DFT results

When IrSbS (Pca2_1) is calculated with r2SCAN, the valence-band separation E_v1 − E_v2 is 0.00 eV.
We ran r2SCAN+rVV10 on K2MgBr2Cl2 (I4/mmm) and found that its valence-band separation E_v1 − E_v2 is 0.00 eV.
When Cs2Cu2CdBr6 (C2/m) is calculated with r2SCAN+rVV10, the valence-band separation E_v1 − E_v2 is 0.00 eV.
We ran r2SCAN+rVV10 on Cs4KCuSb2 (R-3m) and found that its valence-band separation E_v1 − E_v2 is 0.26 eV.
When KCu2ICl2 (P2_1/m) is calculated with r2SCAN+rVV10, the valence-band separation E_v1 − E_v2 is 0.00 eV.
We ran r2SCAN+rVV10 on K3Pm2TmSe6 (C2/m) and found that its valence-band separation E_v1 − E_v2 is 0.00 eV.
We ran r2SCAN on K2ZnPH (P2_1/m) and found that its valence-band separation E_v1 − E_v2 is 0.00 eV.
When SrC2 (Immm) is calculated with r2SCAN, the valence-band separation E_v1 − E_v2 is 0.91 eV.
We ran r2SCAN+rVV10 on Rb2BaCd2Se4 (C2/m) and found that its valence-band separation E_v1 − E_v2 is 0.07 eV.
We ran r2SCAN+rVV10 on AsF3 (Pna2_1) and found that its valence-band separation E_v1 − E_v2 is 0.32 eV.
We ran r2SCAN+rVV10 on C10H16Br6In2P2 (Pm) and found that its valence-band separation E_v1 − E_v2 is 0.08 eV.
When Fr2LiLaI6 (Fm-3m) is calculated with r2SCAN+rVV10, the valence-band separation E_v1 − E_v2 is 0.00 eV.
We ran r2SCAN on Fr6BaF8 (Fm-3m) and found that its valence-band separation E_v1 − E_v2 is 0.00 eV.
We ran r2SCAN+rVV10 on C4H6N2OS (P2_12_12_1) and found that its valence-band separation E_v1 − E_v2 is 0.00 eV.
We ran r2SCAN on GaNb3(PO4)6 (R3) and found that its valence-band separation E_v1 − E_v2 is 0.00 eV.
When SbN2F5 (Immm) is calculated with r2SCAN+rVV10, the valence-band separation E_v1 − E_v2 is 0.00 eV.
We ran r2SCAN+rVV10 on MgGe3Br8 (R-3m) and found that its valence-band separation E_v1 − E_v2 is 0.01 eV.
We ran r2SCAN on SrHgCd2F8 (Pmmm) and found that its valence-band separation E_v1 − E_v2 is 0.00 eV.
We ran r2SCAN+rVV10 on Rb4Na2BiP (P-6m2) and found that its valence-band separation E_v1 − E_v2 is 0.00 eV.
We ran r2SCAN on NaSn2F5 (P4_2/nbc) and found that its valence-band separation E_v1 − E_v2 is 0.00 eV.
We ran r2SCAN on Y(HCO2)3 (R3m) and found that its valence-band separation E_v1 − E_v2 is 0.00 eV.
We ran r2SCAN+rVV10 on C12H8F2OS (P-1) and found that its valence-band separation E_v1 − E_v2 is 0.38 eV.
When C10H12Br10S8 (P-1) is calculated with r2SCAN+rVV10, the valence-band separation E_v1 − E_v2 is 0.01 eV.
When Ca3Dy2UN6 (C2/m) is calculated with r2SCAN, the valence-band separation E_v1 − E_v2 is 0.00 eV.